Simulation summary

molybdenite (MoS2) (space group P6_3/mmc), H in an interstitial position by DD-RSH-CAM => d_min(H–S), q = +1 1.37 Å, d_min(H–S), q = 0 1.37 Å
wurtzite CdS, H in an interstitial position by r2SCAN+rVV10 => d_min(H–S), q = +1 1.35 Å